Calculated properties

YAgSi (P63/mmc) / HSE06 / stiffness matrix element C33: 112.8 GPa / stiffness matrix element C44: 54.33 GPa / Poisson's ratio (Hill): 0.253 / polycrystalline longitudinal elastic wave velocity vl: 5.171 km s⁻¹ / transverse sound velocity vt of the polycrystalline aggregate: 2.972 km s⁻¹ / Debye temperature from elastic wave velocities: 357.9 K